We ran optB86b-vdW on tetragonal Sn4CoOs (I422) and found that its calculated bandgap energy is 0.0 eV.

Experiment gives SrI2 (Pbca) a formation enthalpy of -563.1 kJ/mol (298 K). When hexagonal SrI2 (P63/mmc) is calculated with WC, the enthalpy of formation is -1.7 eV/atom.